DD-PBE0 on HSE06 geometries gives a vacancy of O next to a vacancy of O in cubic Y2O3 (space group Ia-3) (charge +1, spin 1/2, about C2 symmetry, nucleus: Y with 4 O at 2.23 to 2.24 Å, with the most spin) (remark: hardly checked against measurements for such a metal; the orbital term is left out, and may be large; the isotropic part lacks core polarization) a ⁸⁹Y isotropic hyperfine coupling constant of 17.4 MHz and an A$_{dip}$(⁸⁹Y) (A∥ = A$_{iso}$ + 2A_dip) of -6.34 MHz.